Simulation summary

gaseous HfMe(NMe2), name: (dimethylamido)(methyl)hafnium; ωB97M-V//ωB97X-D3(BJ) (remark: the spin-orbit correction may lower a closed shell slightly too much); ground-state spin multiplicity 1